Simulation summary

SnTl4Se8 [R3m], uniaxial strain ∥ [0001]: -1.5%
functional: r²SCAN
energy relative to the unstrained structure: 1.055 meV per atom
axial stress under uniaxial loading (tensile positive): -0.738 GPa